Relaxed structures from a DFT study of Zr at the Σ9 (221)[1-10] symmetric tilt grain boundary in fcc Rh

They can include metastable forms and reference structures, such as a clean host or a free molecule. Learned potentials proposed many of the starting structures, and made any amorphous part.

A periodic cell (Rh151Zr), relaxed in r2SCAN with the first 24 atoms held:
152
Lattice="5.3749 8.0623 0 -5.3749 8.0623 0 0 0 24.6096" pbc="T T T"
Rh 0.672 2.05 0.546
Rh -2.016 10.112 0.546
Rh 0.672 10.112 0.546
Rh 3.359 10.112 0.546
Rh -0.672 4.211 1.101
Rh 2.016 4.21 1.101
Rh -0.672 12.273 1.101
Rh 2.016 12.273 1.101
Rh -2.016 6.545 1.684
Rh 0.672 6.545 1.684
Rh 3.359 6.545 1.684
Rh 0.672 14.607 1.684
Rh -0.672 2.514 22.925
Rh -3.359 10.576 22.925
Rh -0.672 10.576 22.925
Rh 2.016 10.576 22.925
Rh -4.703 8.241 23.508
Rh -2.016 8.241 23.508
Rh 0.672 8.241 23.508
Rh 3.359 8.241 23.508
Rh -3.359 6.081 24.064
Rh -0.672 6.081 24.064
Rh 2.016 6.081 24.064
Rh -0.672 14.143 24.064
Rh -3.363 8.732 2.358
Rh -0.671 8.733 2.359
Rh 2.014 8.732 2.363
Rh 4.702 8.732 2.364
Rh 0.671 2.921 3.006
Rh -2.016 10.984 3.012
Rh 0.671 10.984 3.006
Rh 3.359 10.984 3.01
Rh -3.361 5.17 3.607
Rh -0.671 5.17 3.606
Rh 2.018 5.173 3.605
Rh -0.676 13.236 3.604
Rh -4.705 7.398 4.247
Rh -2.017 7.385 4.211
Rh 0.67 7.398 4.246
Rh 3.357 7.396 4.246
Rh -0.671 1.574 4.902
Rh -3.36 9.639 4.894
Rh -0.672 9.639 4.895
Rh 2.014 9.636 4.902
Rh -2.015 3.838 5.518
Rh 0.656 3.851 5.488
Rh -2.015 11.899 5.514
Rh 0.69 11.913 5.488
Rh -0.674 6.057 6.149
Rh -3.359 6.058 6.15
Rh 2.013 6.056 6.154
Rh -0.671 14.117 6.154
Rh -4.696 8.28 6.791
Rh -2.017 8.275 6.76
Rh 0.662 8.28 6.791
Rh 3.358 8.279 6.787
Rh -0.673 2.475 7.395
Rh -3.373 10.548 7.385
Rh -0.658 10.549 7.385
Rh 2.018 10.537 7.395
Rh 0.688 4.688 8.042
Rh 0.656 12.751 8.041
Rh -2.016 4.715 8.058
Rh -2.016 12.768 8.063
Rh -3.378 6.92 8.69
Rh -0.654 6.919 8.69
Rh 2.015 6.938 8.702
Rh -0.673 14.999 8.702
Rh 0.646 1.128 9.303
Zr -2.016 9.158 9.32
Rh 0.698 9.191 9.302
Rh 3.359 9.19 9.294
Rh -0.673 3.396 9.935
Rh 2.015 11.459 9.935
Rh 2.003 3.402 9.954
Rh -0.661 11.464 9.953
Rh -2.017 5.604 10.616
Rh 0.657 5.597 10.628
Rh 3.358 5.572 10.624
Rh 0.684 13.66 10.627
Rh 2.027 7.908 11.225
Rh 4.689 7.908 11.224
Rh -3.402 7.905 11.288
Rh -0.63 7.904 11.288
Rh 0.672 2.013 11.759
Rh -2.018 10.068 11.812
Rh 0.667 10.076 11.759
Rh 3.357 10.073 11.751
Rh -3.354 5.968 12.868
Rh -0.685 5.968 12.868
Rh 2.008 6.006 12.856
Rh -0.672 14.068 12.856
Rh -2.018 3.825 13.438
Rh 0.676 3.843 13.434
Rh -2.018 11.932 13.447
Rh 0.663 11.905 13.434
Rh -0.68 1.499 13.982
Rh -3.373 9.559 14
Rh -0.668 9.559 14
Rh 2.015 9.56 13.981
Rh -4.703 7.377 14.677
Rh -2.018 7.375 14.676
Rh 0.668 7.378 14.677
Rh 3.357 7.383 14.677
Rh -3.362 5.128 15.337
Rh -0.673 5.128 15.337
Rh 2.013 5.14 15.336
Rh -0.673 13.203 15.336
Rh 0.67 2.882 15.927
Rh -2.017 10.945 15.922
Rh 0.669 10.944 15.927
Rh 3.357 10.942 15.929
Rh -3.359 8.722 16.556
Rh -0.675 8.722 16.557
Rh 2.013 8.722 16.554
Rh 4.704 8.723 16.554
Rh -2.017 6.485 17.219
Rh 0.67 6.487 17.22
Rh 3.358 6.489 17.22
Rh 0.672 14.55 17.22
Rh -0.675 4.223 17.833
Rh 2.013 4.225 17.831
Rh -0.675 12.287 17.831
Rh 2.013 12.286 17.833
Rh 0.67 2.007 18.463
Rh -2.017 10.07 18.464
Rh 0.67 10.069 18.463
Rh 3.357 10.068 18.463
Rh -3.359 7.853 19.099
Rh -0.673 7.853 19.099
Rh 2.015 7.853 19.097
Rh 4.703 7.853 19.097
Rh -2.018 5.592 19.711
Rh 0.669 5.592 19.71
Rh 3.357 5.592 19.71
Rh 0.669 13.654 19.71
Rh -0.675 3.353 20.37
Rh 2.013 3.354 20.369
Rh -0.675 11.416 20.369
Rh 2.013 11.415 20.37
Rh 0.671 1.131 21.002
Rh -2.017 9.193 21.002
Rh 0.67 9.193 21.002
Rh 3.358 9.193 21.002
Rh -3.361 6.946 21.6
Rh -0.674 6.946 21.6
Rh 2.014 6.946 21.599
Rh -0.674 15.009 21.599
Rh -2.017 4.697 22.25
Rh 0.67 4.697 22.248
Rh -2.017 12.76 22.248
Rh 0.67 12.759 22.248

A slab (Rh151Zr, net moment 5.6 μB), relaxed in r2SCAN with the first 24 atoms held:
152
Lattice="5.3749 8.0623 0 -5.3749 8.0623 0 0 0 36.47" pbc="T T F"
Rh -0.674 2.498 16.539
Rh -3.361 10.56 16.539
Rh -0.673 10.56 16.539
Rh 2.014 10.56 16.539
Rh -4.705 8.234 17.149
Rh -2.017 8.234 17.149
Rh 0.67 8.234 17.149
Rh 3.358 8.234 17.149
Rh -3.361 6.07 17.683
Rh -0.674 6.07 17.683
Rh 2.014 6.069 17.683
Rh -0.673 14.132 17.683
Rh 0.67 2.067 18.78
Rh -2.017 10.13 18.78
Rh 0.67 10.13 18.78
Rh 3.358 10.13 18.78
Rh -0.674 4.225 19.342
Rh 2.014 4.225 19.342
Rh -0.673 12.287 19.342
Rh 2.014 12.287 19.342
Rh -2.017 6.571 19.915
Rh 0.67 6.571 19.915
Rh 3.358 6.571 19.915
Rh 0.67 14.633 19.915
Rh -3.365 5.971 6.501
Rh -0.677 5.971 6.501
Rh 2.01 5.971 6.501
Rh -0.677 14.033 6.501
Rh -2.021 3.79 7.076
Rh 0.666 3.79 7.076
Rh -2.021 11.852 7.076
Rh 0.666 11.852 7.076
Rh -0.677 1.584 7.682
Rh -3.365 9.647 7.682
Rh -0.677 9.647 7.682
Rh 2.01 9.647 7.682
Rh -4.706 7.411 8.237
Rh -2.019 7.411 8.237
Rh 0.669 7.411 8.237
Rh 3.356 7.411 8.237
Rh -3.36 5.15 8.934
Rh -0.673 5.15 8.934
Rh 2.014 5.15 8.933
Rh -0.673 13.212 8.934
Rh 0.671 2.882 9.569
Rh -2.016 10.944 9.569
Rh 0.671 10.944 9.569
Rh 3.359 10.944 9.569
Rh -3.36 8.699 10.166
Rh -0.673 8.699 10.166
Rh 2.015 8.699 10.166
Rh 4.702 8.699 10.166
Rh -2.017 6.474 10.822
Rh 0.67 6.474 10.822
Rh 3.357 6.474 10.822
Rh 0.67 14.536 10.822
Rh -0.675 4.231 11.431
Rh 2.013 4.231 11.431
Rh -0.675 12.294 11.431
Rh 2.013 12.294 11.431
Rh 0.669 2.007 12.081
Rh -2.018 10.069 12.082
Rh 0.669 10.069 12.082
Rh 3.357 10.069 12.082
Rh -3.361 7.854 12.704
Rh -0.674 7.854 12.704
Rh 2.014 7.854 12.704
Rh 4.701 7.854 12.704
Rh -2.018 5.595 13.331
Rh 0.67 5.595 13.331
Rh 3.357 5.595 13.331
Rh 0.67 13.658 13.331
Rh -0.675 3.347 13.989
Rh 2.012 3.348 13.989
Rh -0.675 11.41 13.989
Rh 2.012 11.41 13.989
Rh 0.669 1.122 14.62
Rh -2.018 9.185 14.62
Rh 0.669 9.184 14.62
Rh 3.356 9.184 14.62
Rh -3.363 6.948 15.224
Rh -0.675 6.948 15.224
Rh 2.012 6.948 15.224
Rh -0.675 15.01 15.224
Rh -2.019 4.691 15.862
Rh 0.669 4.69 15.861
Rh -2.019 12.753 15.861
Rh 0.668 12.753 15.861
Rh -3.364 8.754 20.606
Rh -0.673 8.754 20.606
Rh 2.013 8.753 20.609
Rh 4.7 8.753 20.609
Rh 0.67 2.941 21.247
Rh 0.668 11.003 21.248
Rh -2.019 11.004 21.253
Rh 3.356 11.004 21.252
Rh -3.364 5.186 21.848
Rh -0.672 5.187 21.848
Rh 2.016 5.189 21.846
Rh -0.678 13.252 21.845
Rh -4.708 7.41 22.484
Rh -2.019 7.4 22.459
Rh 0.67 7.411 22.483
Rh 3.355 7.41 22.483
Rh -0.673 1.592 23.145
Rh -3.362 9.656 23.14
Rh -0.673 9.655 23.141
Rh 2.013 9.654 23.144
Rh 0.655 3.869 23.741
Rh 0.685 11.931 23.741
Rh -2.016 3.858 23.768
Rh -2.018 11.915 23.766
Rh -3.361 6.07 24.397
Rh -0.675 6.069 24.396
Rh 2.01 6.067 24.395
Rh -0.673 14.128 24.395
Rh -2.019 8.289 25.013
Rh -4.695 8.294 25.052
Rh 0.657 8.295 25.052
Rh 3.357 8.291 25.05
Rh -0.676 2.471 25.649
Rh -3.375 10.546 25.634
Rh -0.66 10.546 25.634
Rh 2.017 10.533 25.648
Rh -2.018 4.698 26.309
Rh 0.684 4.671 26.3
Rh -2.017 12.746 26.316
Rh 0.656 12.733 26.299
Rh -3.367 6.934 26.913
Rh -0.667 6.932 26.913
Rh 2.012 6.936 26.91
Rh -0.671 14.997 26.911
Rh 3.358 9.217 27.543
Rh 0.649 1.151 27.556
Zr -2.018 9.208 27.637
Rh 0.692 9.213 27.555
Rh -0.677 3.425 28.233
Rh 2.014 11.489 28.233
Rh 1.995 3.433 28.28
Rh -0.657 11.495 28.275
Rh -2.02 5.67 28.807
Rh 0.654 5.672 28.804
Rh 3.355 5.65 28.792
Rh 0.681 13.734 28.805
Rh 2.032 7.854 29.408
Rh 4.677 7.853 29.408
Rh -3.389 7.839 29.465
Rh -0.652 7.838 29.466
Rh 0.668 1.975 29.983
Rh 0.665 10.037 29.983
Rh 3.354 10.044 29.971
Rh -2.02 10.079 30.078

A slab (Rh151Zr, net moment 7.4 μB), relaxed in r2SCAN with the first 24 atoms held:
152
Lattice="5.3749 8.0623 0 -5.3749 8.0623 0 0 0 36.47" pbc="T T F"
Rh -0.674 2.498 16.539
Rh -3.361 10.56 16.539
Rh -0.673 10.56 16.539
Rh 2.014 10.56 16.539
Rh -4.705 8.234 17.149
Rh -2.017 8.234 17.149
Rh 0.67 8.234 17.149
Rh 3.358 8.234 17.149
Rh -3.361 6.07 17.683
Rh -0.674 6.07 17.683
Rh 2.014 6.069 17.683
Rh -0.673 14.132 17.683
Rh 0.67 2.067 18.78
Rh -2.017 10.13 18.78
Rh 0.67 10.13 18.78
Rh 3.358 10.13 18.78
Rh -0.674 4.225 19.342
Rh 2.014 4.225 19.342
Rh -0.673 12.287 19.342
Rh 2.014 12.287 19.342
Rh -2.017 6.571 19.915
Rh 0.67 6.571 19.915
Rh 3.358 6.571 19.915
Rh 0.67 14.633 19.915
Rh -3.365 5.971 6.5
Rh -0.677 5.971 6.5
Rh 2.01 5.971 6.5
Rh -0.677 14.033 6.5
Rh -2.021 3.79 7.075
Rh 0.666 3.79 7.075
Rh -2.021 11.852 7.075
Rh 0.666 11.852 7.075
Rh -0.677 1.584 7.682
Rh -3.365 9.647 7.682
Rh -0.677 9.647 7.682
Rh 2.01 9.647 7.682
Rh -4.706 7.411 8.236
Rh -2.019 7.411 8.236
Rh 0.669 7.411 8.236
Rh 3.356 7.411 8.236
Rh -3.36 5.15 8.933
Rh -0.673 5.15 8.933
Rh 2.014 5.15 8.933
Rh -0.673 13.212 8.933
Rh 0.671 2.882 9.569
Rh -2.016 10.944 9.569
Rh 0.671 10.944 9.569
Rh 3.359 10.944 9.569
Rh -3.36 8.699 10.166
Rh -0.673 8.699 10.166
Rh 2.014 8.699 10.166
Rh 4.702 8.699 10.166
Rh -2.017 6.474 10.822
Rh 0.67 6.474 10.822
Rh 3.357 6.474 10.822
Rh 0.67 14.536 10.822
Rh -0.675 4.231 11.431
Rh 2.013 4.231 11.431
Rh -0.675 12.294 11.431
Rh 2.012 12.294 11.431
Rh 0.669 2.007 12.081
Rh -2.018 10.069 12.081
Rh 0.669 10.069 12.081
Rh 3.357 10.069 12.081
Rh -3.361 7.854 12.703
Rh -0.673 7.854 12.703
Rh 2.014 7.854 12.703
Rh 4.701 7.854 12.703
Rh -2.018 5.595 13.33
Rh 0.67 5.595 13.331
Rh 3.357 5.595 13.331
Rh 0.67 13.658 13.331
Rh -0.675 3.347 13.989
Rh 2.012 3.347 13.989
Rh -0.675 11.41 13.989
Rh 2.012 11.41 13.989
Rh 0.669 1.122 14.62
Rh -2.019 9.185 14.62
Rh 0.669 9.184 14.62
Rh 3.356 9.184 14.62
Rh -3.362 6.948 15.224
Rh -0.675 6.948 15.224
Rh 2.012 6.948 15.224
Rh -0.675 15.011 15.224
Rh -2.019 4.691 15.861
Rh 0.669 4.691 15.861
Rh -2.019 12.754 15.861
Rh 0.669 12.753 15.861
Rh -3.364 8.752 20.604
Rh -0.673 8.752 20.604
Rh 2.014 8.752 20.607
Rh 4.698 8.752 20.607
Rh 0.668 2.943 21.25
Rh -2.018 11.001 21.259
Rh 0.67 11.006 21.251
Rh 3.356 11.008 21.251
Rh -3.363 5.189 21.847
Rh -0.674 5.189 21.847
Rh 2.013 5.188 21.85
Rh -0.675 13.25 21.85
Rh -4.71 7.408 22.477
Rh -2.019 7.409 22.475
Rh 0.672 7.408 22.477
Rh 3.356 7.407 22.489
Rh -0.679 1.591 23.141
Rh -3.364 9.649 23.139
Rh -0.671 9.65 23.138
Rh 2.018 9.654 23.142
Rh -2.018 11.907 23.747
Rh -2.017 3.857 23.765
Rh 0.671 3.856 23.767
Rh 0.67 11.919 23.767
Rh -3.363 6.074 24.386
Rh -0.672 6.073 24.386
Rh 2.015 6.07 24.402
Rh -0.676 14.132 24.403
Rh -4.696 8.305 25.017
Rh -2.017 8.3 25.039
Rh 0.66 8.306 25.016
Rh 3.356 8.286 25.056
Rh -0.673 2.472 25.647
Rh -3.358 10.541 25.645
Rh -0.677 10.541 25.645
Rh 2.014 10.534 25.649
Rh -2.017 4.706 26.303
Rh 0.677 4.71 26.31
Rh -2.017 12.783 26.317
Rh 0.663 12.773 26.31
Rh -3.362 6.955 26.892
Rh -0.669 6.954 26.892
Rh 2.026 6.924 26.957
Rh -0.685 14.986 26.958
Rh 0.661 1.124 27.52
Rh -2.017 9.211 27.535
Rh 0.678 9.186 27.52
Rh 3.357 9.197 27.55
Rh -0.674 3.404 28.221
Rh 1.994 3.417 28.216
Rh -0.656 11.479 28.217
Rh 2.012 11.467 28.221
Rh 0.608 5.628 28.794
Rh -2.02 5.652 28.808
Rh 0.727 13.693 28.794
Zr 3.353 5.548 29.056
Rh -3.376 7.868 29.389
Rh -0.664 7.868 29.389
Rh 2.017 7.905 29.433
Rh 4.693 7.902 29.432
Rh 0.696 2.005 29.977
Rh -2.021 10.06 29.96
Rh 0.638 10.069 29.977
Rh 3.355 10.071 29.982

A slab (Rh151Zr, net moment 5.1 μB), relaxed in r2SCAN with the first 24 atoms held:
152
Lattice="5.3749 8.0623 0 -5.3749 8.0623 0 0 0 36.47" pbc="T T F"
Rh -0.674 2.498 16.539
Rh -3.361 10.56 16.539
Rh -0.673 10.56 16.539
Rh 2.014 10.56 16.539
Rh -4.705 8.234 17.149
Rh -2.017 8.234 17.149
Rh 0.67 8.234 17.149
Rh 3.358 8.234 17.149
Rh -3.361 6.07 17.683
Rh -0.674 6.07 17.683
Rh 2.014 6.069 17.683
Rh -0.673 14.132 17.683
Rh 0.67 2.067 18.78
Rh -2.017 10.13 18.78
Rh 0.67 10.13 18.78
Rh 3.358 10.13 18.78
Rh -0.674 4.225 19.342
Rh 2.014 4.225 19.342
Rh -0.673 12.287 19.342
Rh 2.014 12.287 19.342
Rh -2.017 6.571 19.915
Rh 0.67 6.571 19.915
Rh 3.358 6.571 19.915
Rh 0.67 14.633 19.915
Rh -3.365 5.971 6.501
Rh -0.677 5.971 6.501
Rh 2.01 5.971 6.501
Rh -0.677 14.033 6.501
Rh -2.021 3.79 7.076
Rh 0.666 3.79 7.076
Rh -2.021 11.852 7.076
Rh 0.666 11.852 7.076
Rh -0.677 1.584 7.682
Rh -3.365 9.647 7.682
Rh -0.677 9.647 7.682
Rh 2.01 9.647 7.683
Rh -4.706 7.411 8.237
Rh -2.019 7.411 8.237
Rh 0.669 7.411 8.237
Rh 3.356 7.411 8.237
Rh -3.361 5.15 8.934
Rh -0.673 5.15 8.934
Rh 2.014 5.15 8.934
Rh -0.673 13.212 8.934
Rh 0.671 2.882 9.569
Rh -2.016 10.944 9.569
Rh 0.671 10.944 9.569
Rh 3.359 10.944 9.569
Rh -3.36 8.699 10.166
Rh -0.673 8.699 10.166
Rh 2.014 8.699 10.166
Rh 4.702 8.699 10.166
Rh -2.017 6.474 10.823
Rh 0.67 6.474 10.823
Rh 3.357 6.474 10.823
Rh 0.67 14.536 10.823
Rh -0.675 4.231 11.431
Rh 2.013 4.231 11.431
Rh -0.675 12.294 11.431
Rh 2.013 12.294 11.431
Rh 0.669 2.007 12.082
Rh -2.018 10.069 12.081
Rh 0.669 10.069 12.081
Rh 3.357 10.069 12.082
Rh -3.361 7.854 12.704
Rh -0.674 7.854 12.704
Rh 2.014 7.854 12.704
Rh 4.701 7.854 12.704
Rh -2.018 5.595 13.331
Rh 0.67 5.595 13.331
Rh 3.357 5.595 13.331
Rh 0.67 13.658 13.331
Rh -0.675 3.348 13.989
Rh 2.012 3.347 13.989
Rh -0.675 11.409 13.989
Rh 2.012 11.41 13.989
Rh 0.669 1.122 14.62
Rh -2.019 9.184 14.62
Rh 0.669 9.184 14.62
Rh 3.356 9.184 14.62
Rh -3.362 6.948 15.224
Rh -0.675 6.948 15.224
Rh 2.012 6.948 15.224
Rh -0.675 15.01 15.224
Rh -2.019 4.69 15.861
Rh 0.669 4.691 15.861
Rh -2.019 12.753 15.861
Rh 0.669 12.753 15.861
Rh -3.362 8.754 20.607
Rh -0.675 8.753 20.614
Rh 2.012 8.755 20.608
Rh 4.7 8.755 20.609
Rh 0.669 2.946 21.252
Rh -2.019 11.007 21.252
Rh 0.669 11.007 21.252
Rh 3.356 11.008 21.252
Rh -3.364 5.186 21.846
Rh 2.015 5.187 21.846
Rh -0.674 5.188 21.851
Rh -0.674 13.248 21.854
Rh -4.708 7.412 22.477
Rh -2.023 7.41 22.484
Rh 0.672 7.41 22.483
Rh 3.358 7.412 22.478
Rh -0.674 1.594 23.143
Rh -0.675 9.644 23.124
Rh -3.36 9.659 23.146
Rh 2.012 9.659 23.146
Rh -2.018 3.855 23.767
Rh 0.672 3.854 23.767
Rh -2.015 11.913 23.77
Rh 0.668 11.913 23.77
Rh -3.351 6.081 24.37
Rh -0.674 6.074 24.395
Rh 2.002 6.081 24.369
Rh -0.674 14.13 24.389
Rh -4.705 8.292 25.044
Rh -2.017 8.302 25.046
Rh 0.667 8.301 25.046
Rh 3.355 8.292 25.044
Rh -0.673 2.472 25.654
Rh -3.354 10.541 25.662
Rh -0.674 10.545 25.661
Rh 2.006 10.541 25.663
Rh -2.015 4.701 26.303
Rh 0.669 4.701 26.304
Rh -2.023 12.765 26.306
Rh 0.677 12.764 26.306
Rh -3.361 6.93 26.885
Rh -0.673 6.943 26.908
Rh 2.015 6.931 26.884
Rh -0.673 14.991 26.909
Rh 0.67 1.145 27.544
Rh 3.357 9.208 27.544
Rh -2.021 9.213 27.555
Rh 0.673 9.212 27.553
Rh -0.674 3.42 28.248
Rh 1.97 3.407 28.243
Rh 2.055 11.471 28.242
Zr -0.676 11.465 28.394
Rh -2.03 5.657 28.787
Rh 0.677 5.657 28.787
Rh 3.338 5.698 28.8
Rh 0.683 13.759 28.801
Rh -3.362 7.854 29.406
Rh -0.676 7.865 29.407
Rh 2.009 7.855 29.407
Rh 4.698 7.854 29.4
Rh 0.654 1.973 29.982
Rh 3.368 10.036 29.981
Rh -2.048 9.975 30.074
Rh 0.695 9.975 30.071

A slab (Rh151Zr, net moment 5.3 μB), relaxed in r2SCAN with the first 24 atoms held:
152
Lattice="5.3749 8.0623 0 -5.3749 8.0623 0 0 0 36.47" pbc="T T F"
Rh -0.674 2.498 16.539
Rh -3.361 10.56 16.539
Rh -0.673 10.56 16.539
Rh 2.014 10.56 16.539
Rh -4.705 8.234 17.149
Rh -2.017 8.234 17.149
Rh 0.67 8.234 17.149
Rh 3.358 8.234 17.149
Rh -3.361 6.07 17.683
Rh -0.674 6.07 17.683
Rh 2.014 6.069 17.683
Rh -0.673 14.132 17.683
Rh 0.67 2.067 18.78
Rh -2.017 10.13 18.78
Rh 0.67 10.13 18.78
Rh 3.358 10.13 18.78
Rh -0.674 4.225 19.342
Rh 2.014 4.225 19.342
Rh -0.673 12.287 19.342
Rh 2.014 12.287 19.342
Rh -2.017 6.571 19.915
Rh 0.67 6.571 19.915
Rh 3.358 6.571 19.915
Rh 0.67 14.633 19.915
Rh -3.365 5.971 6.5
Rh -0.677 5.971 6.5
Rh 2.01 5.971 6.5
Rh -0.677 14.033 6.5
Rh -2.021 3.79 7.075
Rh 0.666 3.79 7.075
Rh -2.021 11.852 7.075
Rh 0.666 11.852 7.075
Rh -0.677 1.584 7.682
Rh -3.365 9.647 7.682
Rh -0.677 9.647 7.682
Rh 2.01 9.646 7.682
Rh -4.706 7.411 8.236
Rh -2.019 7.411 8.236
Rh 0.669 7.411 8.236
Rh 3.356 7.411 8.236
Rh -3.36 5.15 8.933
Rh -0.673 5.15 8.933
Rh 2.014 5.15 8.933
Rh -0.673 13.212 8.933
Rh 0.671 2.881 9.569
Rh -2.016 10.944 9.569
Rh 0.671 10.944 9.569
Rh 3.359 10.944 9.568
Rh -3.36 8.699 10.166
Rh -0.673 8.699 10.166
Rh 2.015 8.699 10.166
Rh 4.702 8.699 10.166
Rh -2.017 6.474 10.822
Rh 0.67 6.474 10.822
Rh 3.357 6.474 10.822
Rh 0.67 14.536 10.822
Rh -0.675 4.231 11.431
Rh 2.013 4.231 11.431
Rh -0.675 12.294 11.431
Rh 2.013 12.294 11.431
Rh 0.669 2.007 12.081
Rh -2.018 10.069 12.081
Rh 0.669 10.069 12.081
Rh 3.357 10.069 12.081
Rh -3.361 7.854 12.703
Rh -0.673 7.854 12.703
Rh 2.014 7.854 12.703
Rh 4.701 7.854 12.703
Rh -2.018 5.595 13.331
Rh 0.67 5.595 13.331
Rh 3.357 5.595 13.331
Rh 0.67 13.658 13.331
Rh -0.675 3.347 13.989
Rh 2.012 3.347 13.989
Rh -0.675 11.41 13.989
Rh 2.012 11.41 13.989
Rh 0.669 1.122 14.62
Rh -2.019 9.184 14.62
Rh 0.669 9.184 14.62
Rh 3.356 9.184 14.62
Rh -3.362 6.948 15.224
Rh -0.675 6.948 15.224
Rh 2.013 6.948 15.224
Rh -0.675 15.011 15.224
Rh -2.019 4.691 15.861
Rh 0.669 4.691 15.861
Rh -2.019 12.753 15.861
Rh 0.669 12.753 15.861
Rh -3.363 8.751 20.603
Rh -0.675 8.751 20.604
Rh 2.013 8.752 20.603
Rh 4.7 8.752 20.61
Rh -2.02 11.001 21.25
Rh 0.667 2.941 21.25
Rh 0.67 11.001 21.251
Rh 3.358 11.004 21.25
Rh -3.36 5.187 21.845
Rh -0.674 5.187 21.847
Rh 2.011 5.188 21.845
Rh -0.674 13.244 21.853
Rh -4.704 7.411 22.483
Rh -2.019 7.409 22.477
Rh 0.669 7.409 22.477
Rh 3.354 7.411 22.483
Rh -3.365 9.647 23.135
Rh -0.674 9.649 23.137
Rh 2.016 9.647 23.135
Rh -0.674 1.586 23.15
Rh -2.014 3.852 23.762
Rh 0.667 3.851 23.762
Rh -2.019 11.911 23.761
Rh 0.672 11.912 23.759
Rh -3.366 6.07 24.388
Rh -0.675 6.071 24.385
Rh 2.016 6.07 24.389
Rh -0.675 14.128 24.369
Rh -2.023 8.29 25.042
Rh 0.673 8.29 25.042
Rh -4.708 8.291 25.058
Rh 3.359 8.291 25.056
Rh -3.35 10.546 25.617
Rh -0.673 10.537 25.645
Rh 2.004 10.547 25.617
Rh -0.674 2.468 25.656
Rh -2.015 4.696 26.297
Rh 0.67 4.696 26.297
Rh -2.011 12.769 26.289
Rh 0.666 12.768 26.289
Rh -3.373 6.941 26.922
Rh -0.673 6.943 26.904
Rh 2.027 6.941 26.922
Rh -0.673 15.017 26.965
Rh -2.016 9.217 27.522
Rh 0.671 9.216 27.522
Rh 0.664 1.141 27.578
Rh 3.364 9.203 27.577
Rh -0.675 3.386 28.246
Rh 2.015 3.389 28.19
Rh -0.675 11.482 28.222
Rh 2.01 11.451 28.19
Rh -2.02 5.628 28.787
Rh 0.665 5.627 28.786
Rh 3.318 5.617 28.799
Rh 0.703 13.678 28.799
Rh -3.313 7.842 29.405
Rh -0.677 7.841 29.413
Rh 1.959 7.841 29.405
Zr 4.699 7.857 29.624
Rh 0.681 2.027 30.021
Rh -2.012 10.035 29.958
Rh 0.66 10.035 29.957
Rh 3.341 10.091 30.019
